* amorphous Ga-Zn oxide (Ga:Zn = 5:1), O atom (bonded to 3 Ga; 3.21 Å from the defect) at interstitial H (charge -1; as a hydroxyl; nearest metals Ga at 2.4 Å, Ga at 2.5 Å, Zn at 2.8 Å, Ga at 2.9 Å and Ga at 3.0 Å): r2SCAN (remark: such values missed their lab check; a learned potential made the glass; metals trap two of the electrons; includes a lasting rearrangement of the glass) ¹⁷O quadrupolar coupling constant C_Q 6.05 MHz, quadrupolar asymmetry parameter ηQ 0.10
* amorphous In-Ga-Zn oxide (In:Ga:Zn = 2:3:1), O atom (bonded to 1 In and 2 Ga; 3.98 Å from the defect) at an O vacancy (charge 0; the missing O was bonded to 2 In and 2 Ga; nearest metals Ga at 1.6 Å, In at 2.0 Å, In at 2.2 Å, Ga at 2.2 Å and Zn at 3.5 Å): LAK on r2SCAN geometries (remark: such values missed their lab check; a learned potential made the glass) ¹⁷O quadrupolar coupling constant C_Q 4.39 MHz